{"compound": "Co1 Pt1 Ti4", "space_group": "P4/mmm, #123", "method": "DFT (LDA)", "density of states within about 0.2 eV of the Fermi level [states/eV per atom]": 0.839, "largest spin moment on one atom [μB]": 0.000, "spin polarisation near the Fermi level [%]": -1.77}
{"compound": "Co1 Cu1 Ru1 Ta1", "space_group": "Pmmm, #47", "method": "SOGGA", "density of states within about 0.2 eV of the Fermi level [states/eV per atom]": 0.803, "mean Fermi velocity [10⁵ m/s]": 2.487, "spin polarisation near the Fermi level [%]": -51.20, "largest spin moment on one atom [μB]": 0.510}
{"compound": "WZn7", "space_group": "I4/mmm", "method": "DFT-PBEsol", "density of states within about 0.2 eV of the Fermi level [states/eV per atom]": 0.259}
{"compound": "Cu1 Nb2 Ti1", "space_group": "P4mm, #99", "method": "PBEsol+SOC", "density of states within about 0.2 eV of the Fermi level [states/eV per atom]": 0.973, "mean Fermi velocity [10⁵ m/s]": 3.274}
{"compound": "Mg3Lu4Al", "space_group": "P4/mmm", "system": "+2.4% biaxial strain in the (001) plane", "method": "DFT-r2SCAN", "density of states within about 0.2 eV of the Fermi level [states/eV per atom]": 0.746, "energy relative to the unstrained cell [meV/atom]": 5.976, "mean in-plane stress, positive in tension [GPa]": 1.655}
{"compound": "Au6 La2 Tl1", "space_group": "P-3m1, #164", "method": "HISS", "density of states within about 0.2 eV of the Fermi level [states/eV per atom]": 0.357}
{"compound": "Ti", "space_group": "P6/mmm", "system": "+1.2% shear strain between [11-20] and [1-100]", "method": "OFR2", "density of states within about 0.2 eV of the Fermi level [states/eV per atom]": 0.894, "mean Fermi velocity [10⁵ m/s]": 2.114, "energy relative to the unstrained cell [meV/atom]": 0.537, "shear stress [GPa]": 0.798}
{"compound": "alpha-ferric oxide", "system": "at 10 GPa", "lab value": "Fe2O3 (α, corundum, R-3c) at ambient pressure: ordered moment = 5 μB (for Fe, approximate, neutron diffraction)", "method": "HLE17", "remark": "doubtful: the result may owe much to the strain of another method's geometry", "density of states within about 0.2 eV of the Fermi level [states/eV per atom]": 0.647, "spin polarisation near the Fermi level [%]": 4.91, "largest spin moment on one atom [μB]": 3.967}
{"compound": "Co1 Ni1 P1", "space_group": "P4/nmm, #129", "system": "-1.5% biaxial strain in the (100) plane", "method": "DFT-PBEsol", "remark": "doubtful: the average over energy may be far from the value at the Fermi level itself, and can even change the other way", "density of states within about 0.2 eV of the Fermi level [states/eV per atom]": 0.204}
{"compound": "Al5 Cu2 Ni2 Ru1", "space_group": "P4mm, #99", "method": "PBEsol+SOC", "density of states within about 0.2 eV of the Fermi level [states/eV per atom]": 0.281}
{"compound": "Ti4 W5", "space_group": "I4/mmm, #139", "system": "+3.6% uniaxial strain along [100]", "method": "r2SCAN-L", "density of states within about 0.2 eV of the Fermi level [states/eV per atom]": 1.216}
{"compound": "Co1 Ga4 Ir1 Sc2", "space_group": "Amm2, #38", "system": "+2% biaxial strain in the (001) plane", "method": "DFT-r2SCAN", "remark": "doubtful: the average over energy may be far from the value at the Fermi level itself, and can even change the other way", "density of states within about 0.2 eV of the Fermi level [states/eV per atom]": 0.609}
{"compound": "rock-salt NbC", "space_group": "Fm-3m", "system": "+0.8% biaxial strain in the (110) plane", "method": "DFT-HSE06", "density of states within about 0.2 eV of the Fermi level [states/eV per atom]": 0.295, "mean Fermi velocity [10⁵ m/s]": 10.07}
{"compound": "hcp copper", "system": "+4.5% biaxial strain in the (0001) plane", "method": "WC", "density of states within about 0.2 eV of the Fermi level [states/eV per atom]": 0.323, "mean Fermi velocity [10⁵ m/s]": 9.467}
{"compound": "NiCu3Ru5", "space_group": "Imm2", "system": "-0.5% biaxial strain in the (001) plane", "method": "DFT-PBEsol", "density of states within about 0.2 eV of the Fermi level [states/eV per atom]": 0.937, "energy relative to the unstrained cell [meV/atom]": 0.886, "mean in-plane stress, positive in tension [GPa]": -2.342}
{"compound": "Ge4 La2 Pt3 Rh1", "space_group": "P-4m2, #115", "system": "on the lattice of La2RhPt3Si4", "method": "BEEF-vdW", "remark": "doubtful", "density of states within about 0.2 eV of the Fermi level [states/eV per atom]": 0.585}